Computed values

gas-phase electron-impact dissociative ionization e + HfOI2 → HfOI⁺ + I + 2e by r²SCAN-D4//ωB97X-D3(BJ) (remark: not checked against measurements) => thermochemical threshold energy at 0 K 11.08 eV
rock salt AlN with La on 8.33% of the cation sites, stress-free, one quasi-random Al44La4N48 cell by r²SCAN+rVV10 => mean Bader charge of Al 2.52 e, mean Bader charge of La 1.80 e, mean Bader charge of N -2.46 e
Si (Fd-3m), recoiling Si atom, bonded to 4 Si, 144-atom cell at 0 K, kicked along [-1 -0.32 -0.49], 54° from pointing at a bonded neighbour, on a line that passes 0.6 Å from the Si atom 4.5 Å ahead, one trajectory after a recoil of 15.7 eV by r²SCAN molecular dynamics => potential energy over the perfect crystal's (at 38.01 fs) 10.77 eV, potential energy over the perfect crystal's (at 56.5 fs) 10.98 eV, potential energy over the perfect crystal's (at 83.99 fs) 13.76 eV
cyclo[CCH(O)CH2CH2CCHCH2CH2] adsorbed on Ir(111) by rev-vdW-DF2 (remark: this method missed its lab check) => formation energy (against H2O(g), CH4(g) and H2(g)) 6.71 eV
Ta (Im-3m), coherent twin boundary on (112), after sliding sideways from the ideal structure by RPBE on r²SCAN geometries (remark: not checked against measurements) => fault energy 239 mJ/m²
the aqueous conversion of [AlF3(H2O)3] (octahedral, singlet) to [AlF3(H2O)] (tetrahedral, singlet), balanced by liquid water by r²SCAN-D4/SMD//B3LYP-D4 with no outer waters (remark: not checked against measurements) => standard Gibbs energy change at 25 °C 19.3 kJ/mol
interstitial Ba in amorphous InGaZnO4, in charge state +2, EF = (E_VBM + E_CBM)/2, averaged over the most favourable site per cell by PBEsol on r²SCAN geometries (remark: not checked against measurements; a learned potential made the glass) => solution energy (against bulk Ba) -5.69 eV, solution energy (against a free Ba atom) -7.80 eV
B-Ta2O5, Sb atom occupying a Ta lattice site (SbTa) by HSE06 (remark: the host's gap is unsure) => transition level above valence band (+1/0) 0.63 eV, transition level below conduction band (+1/0) 4.13 eV, transition level above valence band (0/-2) 3.83 eV, transition level below conduction band (0/-2) 0.93 eV
HfF4(100) plus one HfF4 unit, reaction Hf* + 4 F* + Zn(C2H5)2(g) → HfF3(C2H5)(g) + ZnF(C2H5)(g) at the added Hf atom (originally bonded to 6 F), surface area of 1.52 nm² per cell by rev-vdW-DF2//r²SCAN+rVV10 (remark: r2SCAN+rVV10 missed its lab check on which materials etch) => overall reaction energy per atom removed 2.39 eV
Mo(110)/a-Al2O3/Mo(110) stack with 6.2 extra O atoms per nm², O atom (bonded to 2 Al at 1.69 to 1.72 Å with an angle of 141°; 2.5 Å from the defect's centre; 2.6 Å into the amorphous Al2O3 from the electrode's outer plane) at a Mo vacancy (0.3 Å outside the electrode's outer plane) in a stack by LAK ΔSCF on r²SCAN geometries (remark: atoms' shifts narrowly missed their lab check; one small model of the interface; the stack has a lower, rebuilt form) => core-level O 1s binding-energy shift (relative to the same atom without the defect) -0.67 eV
Langmuir–Hinshelwood reaction Al(CH3)3* + Ti(N(CH3)2)2Cl2* → Al(CH3)3Cl* + Ti(N(CH3)2)2Cl* on the Al-terminated (110) facet of γ-phase TiAl by rev-vdW-DF2 (remark: this method puts whole depositions too far uphill) => reaction energy (each species adsorbed separately) 0.48 eV
InGaZnO4 (P2/m, no. 10), Ga vacancy (VGa), ordered cation arrangement, net magnetization 1 μB (q = -2), 0 μB (q = -3) by HISS (remark: one charge is never the lowest (negative U); the same atoms are lower as another defect; this method missed its lab check) => transition level above valence band (-2/-3) 2.21 eV, transition level below conduction band (-2/-3) 1.84 eV
NH2(ads) on C6H6-precovered Mo(110) with a C6H6 areal density of 1.7 × 10^14 cm⁻², in-plane cell area 1.75 nm² by rev-vdW-DF2 (remark: this method missed its lab check on clean surfaces; the clean surface's cell may differ in width) => change in adsorption energy from the clean surface (positive if weaker) 0.08 eV
gas-phase dissociative electron attachment e⁻ + ReO3Me → ReO2Me⁻ + O by r²SCAN-D4//ωB97X-D3(BJ) (remark: not checked against measurements) => thermochemical threshold energy at 0 K 4.94 eV
decomposition of MoOCl3* into MoCl3* and O* over the Mo/Si-terminated (110) facet of MoSi2 in its tetragonal phase by RPBE//rev-vdW-DF2 (remark: this method puts whole depositions too far uphill) => reaction energy (each species adsorbed separately) 0.25 eV
clean (-111)-oriented monoclinic ZrO2 surface, surface O atom (bonded to O and 3 Zr; 2.5 Å below the adsorbate-free surface's top heavy atom; O-O 1.48 Å, O-Zr 2.20 to 2.68 Å) beside reacted F2 (split into 2 × F (on Zr)), surface concentration Γ = 0.75 nm⁻² by HSE06 ΔSCF on r²SCAN+rVV10 geometries (remark: its lab check passed, but had no case like this; other products may be lower; less sure, as electrons probably drifted into a level that the hole pulls down) => core-level O 1s binding energy (from the vacuum level of the adsorbate-free surface, calibrated to one measured line) 537.47 eV, core-level O 1s binding-energy shift (relative to the substrate's own line) 2.29 eV
tetragonal (P42/nmc) Hf0.5Zr0.5O2 with Lu on 6.25% of the cation sites and compensating vacancies on 1.56% of the O sites, clamped to the polar phase's (001) plane at 0% biaxial strain, in its own lowest orientation, one quasi-random Hf15Zr15Lu2O63 cell by r²SCAN+rVV10 (remark: this method missed its lab check; the tetragonal cell is distorted, and is tetragonal only on average) => mean static permittivity (at fixed strain) 39.6, static permittivity normal to the film (at fixed strain, with its fourfold axis in the film's plane) 43.9, lowest principal static permittivity (at fixed strain) 20.3, middle principal static permittivity (at fixed strain) 38.3, highest principal static permittivity (at fixed strain) 60.0
monoclinic HfO2 (P21/c, no. 14), interstitial N (N_i), total spin moment of 1 μB in the +2 charge state and 0 μB in the +1 charge state by r2SCAN (remark: this method missed its lab check) => transition level above valence band (+2/+1) 1.18 eV, transition level below conduction band (+2/+1) 3.41 eV
CaF2 (Fm-3m, no. 225), Ca vacancy next to interstitial H (V_Ca–H_i), charge -1, atom: F with 3 Ca at 2.25 Å, 2.6 Å from the defect by HSE06 ΔSCF on r²SCAN geometries (remark: such values missed their lab check, which had only other elements) => core-level F 1s binding-energy shift (relative to the perfect crystal) -1.28 eV
amorphous ternary oxide containing indium and zinc in a mole ratio of 1 to 3, O atom (bonded to 1 In and 2 Zn; to 1 In and 3 Zn without the defect; 2.56 Å from the defect) at interstitial H (charge -1; as a hydroxyl; nearest metals Zn at 2.2 Å, Zn at 2.4 Å, Zn at 2.4 Å, In at 2.6 Å and Zn at 2.7 Å) by r2SCAN (remark: not checked against measurements; a learned potential made the glass; it may ionize in a larger cell; metals trap two of the electrons, and in HSE06 such forms are almost never as stable as charge +1; includes a lasting rearrangement of the glass; without the cell's charged background, about 0.2 eV higher per unit of positive charge; with the core hole its sign may differ) => initial-state O 1s binding-energy shift (relative to its element's mean in the defect-free film) -0.40 eV, initial-state O 1s binding-energy shift (relative to the same atom without the defect) -0.09 eV
bare Cu(111), one impact of a neutral 25 eV Ne atom, incident along the normal, aimed at a point 0.1 Å from the highest Cu atom, on a line that passes 0.10 Å from Cu at the top and 1.36 Å from Cu 2.1 Å below the top, slab at 0 K, at the moment of the greatest force on the projectile by r2SCAN (remark: not checked against measurements; the pseudopotentials make the closest collision's repulsion too low; one trajectory, not a mean) => potential energy (relative to the slab at rest and the projectile far away) 19.23 eV
polar Pca2₁ phase of ZrO2 with 6.25 cat.% Al and compensating vacancies on 1.56% of O sites, εxx = εyy = -3% referred to the polar phase's (001) plane, this phase's own lowest-energy orientation, one SQS realization, Zr30Al2O63 by r²SCAN+rVV10 => effective coordination number of Al 5.0, mean bond length of Al 1.895 Å, effective coordination number of Zr 6.5, mean bond length of Zr 2.129 Å, effective coordination number of O 3.3, mean bond length of O 2.111 Å
rutile cell of 8 TiO2 formula units with substitution of 1 La for Ti and 1 Cl for O, lowest-energy configuration found, zero stress, space group Imm2 by r²SCAN+rVV10 (remark: not checked against measurements) => calculated band gap 2.82 eV
gaseous HfPh(OMe)3, name: trimethoxo(phenyl)hafnium by PBE0-D3(BJ)//ωB97X-D3(BJ) (remark: not checked against measurements) => vertical ionization energy 8.43 eV, adiabatic ionization energy (the cation is rearranged) 7.80 eV
gas-phase reaction Hf(NMe2)4 + H2O → Hf(NMe2)3(OH) + HNMe2 by transition-state theory on CCSD(T)//PBE0-D3(BJ) (remark: not checked against measurements; the reactants first form a complex; the barrier from the reactants' complex may be much higher) => log10 of the rate per molecule in s⁻¹ under 100 Pa of the co-reactant (200 °C) 4.4, log10 of the rate per molecule in s⁻¹ under 100 Pa of the co-reactant (300 °C) 4.0, log10 of the rate per molecule in s⁻¹ under 100 Pa of the co-reactant (400 °C) 3.7
oxidation of the Si–C bond in low-k OSG (modeled as a Si(OSiH3)3-CH3 cluster) by H2O2 in water, 3 additional explicit water molecules, 1 M etchant, single-step oxidation, alternative to the lowest pathway found by LC-ωPBE-D3(BJ)/SMD//B3LYP-D4 (remark: this method missed its lab check) => Gibbs energy barrier at 25 °C (largest rise from the reactants or any minimum reached first) 197.5 kJ/mol
clean (001) face of TiSi2 in the C54 structure, surface Si atom (bonded to 3 Si and 4 Ti, and to Al of the adsorbate; 0.6 Å below the adsorbate-free surface's top heavy atom) beside intact adsorbed AlMe2(OiPr), surface concentration Γ = 0.64 nm⁻² by r²SCAN on r²SCAN+rVV10 geometries (remark: the thin slab distorts; the surface is metastable, as it has a lower form; a bond of the surface opens) => Bader charge of Si (ground state) -0.97 e, Bader charge of Si (with the core hole, counting its charge) -1.89 e
monoclinic ZrO2, space group P21/c, doped with iron (18.8% of cation sites) and containing 4.69% compensating oxygen vacancies, fully relaxed, single Zr26Fe6O61 SQS by r2SCAN (remark: an electronic state is unsure) => mean static permittivity (at fixed strain) 20.2, lowest principal static permittivity (at fixed strain) 17.6, middle principal static permittivity (at fixed strain) 21.4, highest principal static permittivity (at fixed strain) 21.8
gas-phase reaction Hf(CH3O)3Cp + Si(O)(OSiH3)2 → Hf(OSi(OSiH3)2(cyclo[CHCHCHCHCH]))(CH3O)3, second reactant: a molecular model of a silanone, which is an Si=O; surface modeled: silica by ωB97X-D3(BJ) => Hf-C distance (broken bond, in the product) 3.24 Å, Hf-C Mayer bond order (broken bond, in the product) 0.18, Hf-O distance (new bond in the product) 1.99 Å, Hf-O Mayer bond order (new bond in the product) 0.85, Si-C distance (new bond in the product) 1.89 Å, Si-C Mayer bond order (new bond in the product) 0.95
NiAl (Pm-3m, no. 221), surface step running in the [011] direction on the (100) facet with aluminum termination, unreconstructed, one layer high, from the vicinal (3 -1 1) surface with terraces 6.1 Å wide, second lowest-energy edge termination in PBEsol at midway chemical potentials, whose least coordinated atom is Al with 6 neighbours, stoichiometric by RPBE on rescaled PBEsol geometries (remark: the same calculation in r2SCAN+rVV10 missed its lab check) => step formation energy per period 368 meV, step formation energy per length 89.2 meV/Å
ZrRhSn (P-62m, no. 189), r2SCAN-optimized geometry by LAK => ballistic conductance per area (across the (0001) plane) 0.411 ×10¹⁵ S/m², ballistic conductance per area (across the (10-10) plane) 0.0648 ×10¹⁵ S/m², ballistic conductance per area (across the (11-20) plane) 0.0637 ×10¹⁵ S/m², ballistic conductance per area (across the (10-11) plane) 0.357 ×10¹⁵ S/m²
Ni (Fm-3m, no. 225), substitutional Cr (CrNi) by PBEsol (remark: the same calculation in RPBE missed its lab check) => relaxation volume 0.4 Å³, slope of the formation energy with tensile biaxial strain in the (111) plane -8 meV/%, slope of the formation energy with tensile strain under uniaxial stress along [100] -1 meV/%